Task: estimate the rev-vdW-DF2 result for Ir in place of one Rh atom 3.7 Å below the Rh(100) surface.
Answer: height of Ir above the clean surface's top atoms -3.73 Å, displacement of Ir from the lattice site 0.00 Å, distance from Ir to the nearest Rh 2.69 Å, Bader charge of Ir -0.12 e and largest displacement of a host atom 0.01 Å

Q: What does rev-vdW-DF2 give for one Ir dopant at a first-layer Pd lattice site of the Pd(111) slab?
A: The height of Ir above the clean surface's top atoms is -0.17 Å, the displacement of Ir from the lattice site is 0.17 Å, the distance from Ir to the nearest Pd is 2.65 Å, the Bader charge of Ir is -0.03 e and the largest displacement of a host atom is 0.04 Å.